Computed values

At the AM05 level, Ba₂H₂Se [I4/mmm] shows an elastic tensor component C13 of 19.66 GPa, an elastic tensor component C33 of 60.23 GPa, an elastic tensor component C44 of 12.01 GPa, a Poisson's ratio (Voigt–Reuss–Hill average) of 0.294, a longitudinal sound velocity v_l (polycrystalline) of 3.386 km s⁻¹ and a v_t (polycrystal) of 1.827 km s⁻¹.

According to rev-vdW-DF2, yttrium indium selenide (YInSe₃) [P3m1] has an elastic tensor component C13 of 18.81 GPa, an elastic tensor component C33 of 40.49 GPa, an elastic tensor component C44 of 12.05 GPa and a Poisson's ratio (Voigt–Reuss–Hill average) of 0.294.